Simulation summary

According to r²SCAN ΔSCF on r²SCAN+rVV10 geometries, a surface N atom (bonded to H and 2 Si, and to W of the adsorbate; 0.7 Å below the adsorbate-free surface's top heavy atom) beside intact adsorbed WF6 on amorphous Si3N4 (F: 4.3 nm⁻², NH: 4.3 nm⁻²) (θ = 0.86 nm⁻²) (remark: its lab check passed, but had no case like this; one small patch, and a learned potential made the glass; the surface is metastable, as it has a lower form; at best metastable, as a reacted form is lower) has a N 1s binding energy (referenced to the vacuum level of the adsorbate-free surface, calibrated to one measured line) of 403.71 eV, a N 1s binding energy shift relative to the substrate peak of 0.89 eV, a N 1s core-level shift excluding final-state screening, relative to the same line of the substrate of 0.81 eV and a core-hole screening contribution to the N 1s BE shift relative to the substrate signal of 0.08 eV.

According to HSE06 ΔSCF on r²SCAN+rVV10 geometries, an N atom (in H3N2; bonded to H and N, and to Al of the surface) of the adsorbed product of the step N2H4 → NHNH2* + H* (N2H4 dissociates at a bond to H) on bare AlN(10-10) (coverage 1.08 per nm²) (remark: its lab check passed, but had no case like this; the product may have lower forms) has a N 1s binding energy (referenced to the vacuum level of the adsorbate-free surface, calibrated to one measured line) of 403.59 eV and a N 1s binding energy shift relative to the substrate peak of 2.47 eV.